DFT results

[RPBE ΔSCF on r2SCAN+rVV10 geometries] bare Cu(111), surface Cu atom (bonded to 9 Cu, and to C and Co of the adsorbate; 0.1 Å above the adsorbate-free surface's top heavy atom) beside the adsorbed product of the step CoCp(CO)2 → Co(C5H5)(CO)* + CO*, coverage 1.14 per nm² (remark: its lab check passed, but had no case like this; not fully relaxed in its magnetic state; the product may have lower forms): binding energy of the Cu 2p3/2 photoemission line (zero at the Fermi level, calibrated using one measured line) = 932.96 eV, Cu 2p3/2 binding energy shift relative to the substrate peak = 0.15 eV